Calculated properties

| Crystal | Space group | System | Method | Remark | Substitution energy [eV] |
|---|---|---|---|---|---|
| Sr2ZrGeO6 | Fm-3m | Al substituting for Ge, 1 in 4 | r²SCAN | doubtful | -1.51 |
| rhombohedral Ba2BiTaO6 | - | Ge incorporated on the Ta sublattice, sublattice concentration 1/4 | PBEsol | - | 5.82 |
| CaTa4O11 | P6322 | V substituting for Ta (site 2 of 2), 1 in 8 | PBEsol | - | 2.54 |
| ZnGaNO | Pca21 | Se incorporated on the N sublattice, sublattice concentration 1/8 | HSE06 | doubtful: the k-mesh, or the interpolation on it, may be too coarse | 2.32 |
| BeLa3AlS7 | P63 | Te incorporated on the S sublattice (site 1 of 3), sublattice concentration 1/28 | r²SCAN | - | 1.72 |
| zinc blende gallium(III) nitride | F-43m | Rh incorporated on the Ga sublattice, sublattice concentration 1/16 | GAM | - | 4.53 |
| NbPd14Ag | P4/mmm | Fe incorporated on the Pd sublattice (site 1 of 5), sublattice concentration 1/28 | LDA | doubtful: it includes the strain energy of another functional's geometry | -0.07 |
| Y2ZrSb3 | I4/mmm | Bi incorporated on the Sb sublattice (next to 2 Y and 4 Zr), sublattice concentration 1/15 | BEEF-vdW | - | 0.52 |
| VMnIr2 | P4/mmm | Rh incorporated on the Ir sublattice, sublattice concentration 1/16 | r2SCAN+rVV10 | doubtful: it includes the strain energy of another functional's geometry | 0.18 |
| In3Ga2AlAs6 | Pm | Er incorporated on the Al sublattice, sublattice concentration 1/4 | SevenNet-l3i5+D3(BJ) (machine-learned potential) | - | -0.59 |
| In3AlO6 | P-6m2 | Se incorporated on the O sublattice (next to 4 In), sublattice concentration 1/18 | MACE-MPA-0 (machine-learned potential) | - | 2.44 |
| Ca2Pd4SnGe3 | P-4m2 | Si incorporated on the Ge sublattice (4-fold site), sublattice concentration 1/12 | optB88-vdW | doubtful: it includes the strain energy of another functional's geometry | 0.10 |
| TiPtS2Se2 | Pm | I incorporated on the Se sublattice (next to 1 Pt and 2 Ti), sublattice concentration 1/8 | r²SCAN | doubtful: it includes the strain energy of another functional's geometry | 0.36 |
| SnSb2Te4 | R-3m | S substituting for Te (3-fold site), 1 in 16 | HSE06 | doubtful: it includes the strain energy of another functional's geometry | 0.15 |
| A15 Nb3Pt | Pm-3n | Zn incorporated on the Pt sublattice, sublattice concentration 1/8 | HSE06 | - | 1.48 |
| A15 V3Au | Pm-3n | Ge substituting for V, 1 in 24 | PBEsol | - | -0.13 |
| Cu2HfSe3 | P-1 | Cl incorporated on the Se sublattice (next to 3 Cu and 3 Hf), sublattice concentration 1/12 | r2SCAN+rVV10 | - | 0.79 |
| Hf3Zr2Ge3 | P63/mcm | Sc incorporated on the Zr sublattice, sublattice concentration 1/8 | PET-MAD-S 1.6 (machine-learned potential) | - | 0.05 |
| Mg2TiIn3S8 | R-3m | Bi incorporated on the Mg sublattice, sublattice concentration 1/4 | PBEsol | - | 3.15 |
| Ni8In2Bi | P4/mmm | Au incorporated on the Ni sublattice (site 2 of 3), sublattice concentration 1/32 | HSE06 | - | -0.12 |
| Tl2Te3 | C2/m | Se substituting for Te (4-fold site), 1 in 18 | r²SCAN | doubtful | 0.23 |
| Cu2ZnGeTe4 | I-42m | Zr incorporated on the Zn sublattice, sublattice concentration 1/4 | MACE-MPA-0 (machine-learned potential) | - | 0.08 |
| ZrPdAl5 | P4/mmm | Pt incorporated on the Pd sublattice, sublattice concentration 1/4 | optB88-vdW | doubtful: it includes the strain energy of another functional's geometry | -0.66 |
| CaMg2Ir | Cmcm | In incorporated on the Mg sublattice, sublattice concentration 1/16 | optB88-vdW | doubtful: it includes the strain energy of another functional's geometry | -0.24 |
| Ta3CrC4 | P4/mmm | Mo incorporated on the Cr sublattice, sublattice concentration 1/4 | SevenNet-l3i5 (machine-learned potential) | - | -0.76 |
| Ga2Se2Te | I41md | Pt substituting for Ga, 1 in 16 | r²SCAN | - | 2.33 |
| Zr6RuBi2 | P31m | Ta incorporated on the Zr sublattice (13-fold site), sublattice concentration 1/18 | r²SCAN | - | 1.53 |
| InGaAl2N4 | P-42c | Ge substituting for In, 1 in 4 | LDA | doubtful: it includes the strain energy of another functional's geometry | 0.95 |
| nickel dichloride | P63mc | S incorporated on the Cl sublattice (site 2 of 2), sublattice concentration 1/16 | HSE06 | doubtful: it includes the strain energy of another functional's geometry | 2.72 |
| Sc4RhPd2In | R-3m | Au incorporated on the Pd sublattice, sublattice concentration 1/8 | TM | doubtful: it includes the strain energy of another functional's geometry | 0.19 |
| Mg2Pb5S4Se3 | Cm | Bi incorporated on the Se sublattice (site 2 of 3), sublattice concentration 1/9 | MACE-MPA-0 (machine-learned potential) | - | 2.25 |
| ZrNbSi2As2 | P4mm | Hf incorporated on the Zr sublattice, sublattice concentration 1/4 | PBEsol | - | 0.21 |